compound; symmetry; system; method; remark; result
Al6ScY2; P6/mmm; constrained to the Y2ScGa6 lattice; HSE06; doubtful; electronic DOS in a window of about ±0.2 eV centered on the Fermi energy 0.431 states/eV per atom
InY3N; Pm-3m; biaxial ε_∥ = +1.5%, (001) plane; PBEsol; -; "electronic DOS in a window of about ±0.2 eV centered on the Fermi energy 0.393 states/eV per atom; isotropically averaged Drude plasma energy 3.096 eV; ab-plane unscreened plasma frequency 3.123 eV; Drude ħω_p (c-axis component) 3.041 eV; bulk resistivity × MFP, directional mean 23.13 10⁻¹⁶ Ω m²; bulk resistivity × MFP, basal plane 22.72 10⁻¹⁶ Ω m²"
Cu4CdLi5; Cmmm; -; LDA; -; electronic DOS in a window of about ±0.2 eV centered on the Fermi energy 0.276 states/eV per atom
GaAg3; Pm-3m; biaxial ε_∥ = -0.8%, (111) plane; rSCAN; -; "electronic DOS in a window of about ±0.2 eV centered on the Fermi energy 0.300 states/eV per atom; mean Fermi velocity ⟨v_F⟩ 11.93 10⁵ m/s"
RhPt2Pd; P4/mmm; -; LDA; -; "electronic DOS in a window of about ±0.2 eV centered on the Fermi energy 1.909 states/eV per atom; mean Fermi velocity ⟨v_F⟩ 2.909 10⁵ m/s"
Hg4SiGe3; R3m; -; HSE06; -; electronic DOS in a window of about ±0.2 eV centered on the Fermi energy 0.365 states/eV per atom
CoRhFeSi; F-43m; under uniaxial strain of -2% in the [001] direction; LDA; -; "electronic DOS in a window of about ±0.2 eV centered on the Fermi energy 1.464 states/eV per atom; mean Fermi velocity ⟨v_F⟩ 1.912 10⁵ m/s; electron spin polarization in an energy window around E_F -66.85 %; max. atomic spin moment m_s 2.723 μ_B"
Zr2GeC; R3m; constrained to the Ti2GeC lattice; HSE06; -; "electronic DOS in a window of about ±0.2 eV centered on the Fermi energy 0.298 states/eV per atom; mean Fermi velocity ⟨v_F⟩ 6.730 10⁵ m/s"
PtRhLa; Imma; -; PBEsol; -; "electronic DOS in a window of about ±0.2 eV centered on the Fermi energy 0.660 states/eV per atom; G_VRH 59.45 GPa; Hill Young's modulus E_H 158.8 GPa; isotropically averaged Drude plasma energy 3.839 eV; bulk resistivity × MFP, directional mean 13.41 10⁻¹⁶ Ω m²; VRH Poisson's ratio 0.335"
W3SSe5; P3m1; -; LDA; -; electronic DOS in a window of about ±0.2 eV centered on the Fermi energy 0.334 states/eV per atom
B2 iron monosilicide; -; biaxial ε_∥ = +3%, (001) plane; PBEsol; -; "electronic DOS in a window of about ±0.2 eV centered on the Fermi energy 0.400 states/eV per atom; strain-induced change in total energy 29.14 meV/atom; avg. in-plane stress (+ = tension) 14.44 GPa"
SnGeC6; P3m1; -; PBEsol; -; electronic DOS in a window of about ±0.2 eV centered on the Fermi energy 0.221 states/eV per atom
HfTiNbSn; P4mm; -; PBEsol; -; "electronic DOS in a window of about ±0.2 eV centered on the Fermi energy 0.710 states/eV per atom; mean Fermi velocity ⟨v_F⟩ 3.728 10⁵ m/s; G_VRH 54.08 GPa; Hill Young's modulus E_H 142.4 GPa; elastic stiffness coefficient c11 175.6 GPa; elastic stiffness coefficient c12 117.1 GPa"
trinickel boride (Ni3B); R-3c; constrained to the Ni3C lattice; WC; -; electronic DOS in a window of about ±0.2 eV centered on the Fermi energy 0.456 states/eV per atom
SnInCu; P42/mmc; -; vdW-DF3-opt1; -; electronic DOS in a window of about ±0.2 eV centered on the Fermi energy 0.338 states/eV per atom
SnZn2AuSr; I4mm; -; PBEsol; -; "electronic DOS in a window of about ±0.2 eV centered on the Fermi energy 0.366 states/eV per atom; isotropically averaged Drude plasma energy 5.421 eV; ab-plane unscreened plasma frequency 5.041 eV; Drude ħω_p (c-axis component) 6.110 eV; bulk resistivity × MFP, directional mean 14.59 10⁻¹⁶ Ω m²; bulk resistivity × MFP, basal plane 15.32 10⁻¹⁶ Ω m²"